{"formula": "baddeleyite-type HfO₂", "case": "Nb–N complex (Nb_{Hf}–N_{O}), net charge -1, electron spin 1/2, host O site with 4 bonds to Hf averaging 2.20 Å, symmetry close to C1", "xc": "r2SCAN on HSE06 geometries", "net spin on all the Hf atoms [electrons]": 0.07, "net spin on all the N atoms [electrons]": 0.02, "net spin on all the Nb atoms [electrons]": 0.73, "net spin on all the O atoms [electrons]": 0.18}